First-principles data

Calculations on Cd incorporated on the Ag sublattice (CdAg) in LaAg2 (Imma) (1/16 substitution) with RPBE+D3 yield a density of states N(E) averaged over approximately EF ± 0.4 eV of 0.791 states/eV per atom. With PET-OMat-S (machine-learned potential), we obtain for the (100) face of gamma-triphosphorus pentanitride (3.9 Å thick layer) a surface energy γ of 2.26 J/m^2.